DFT results

We ran DFT-r2SCAN on I bound to the Al vacancy in OsAl [Pm3̄m] (I next to 8 Os and 6 Al) and found that its q_Bader(I) is 0.22 e and its volume of the I atom's Bader basin is 15.5 Å3. We ran DFT-r2SCAN on migration of the iodine interstitial in TiAl₃ [I4/mmm] (at rest I takes a site of Al and pushes that atom out, at the highest saddle for diffusion within the (001) plane, I next to 5 Al and 3 Ti, host Al displaced off the lattice sites) and found that its q_Bader(I) is -1.82 e and its volume of the I atom's Bader basin is 28.5 Å3. We ran r2SCAN on r2SCAN+rVV10 geometries on an I atom (in I2Ti; bonded to Ti; one of 2 alike) of the adsorbed product of the step O-H* + O-TiI3* → (O)2TiI2* + HI (earlier: TiI4 binds at O-H and loses I as HI) on a-SiO₂ with OH coverage of 4.1 nm⁻² (coverage 0.69 per nm²) (remark: one small patch, and a learned potential made the glass; the surface is metastable, as it has a lower form; the product may have lower forms) and found that its Bader effective charge of iodine in the ground state is -0.45 e, its final-state Bader charge of I, including the core-hole charge is 0.18 e, its change in adsorbate Bader electron population from the ground state to the core-hole state (overestimates electron transfer) is 0.20 and its highest minus lowest initial-state I 3d5/2 core-level shift (CLS) among like atoms is 0.09 eV.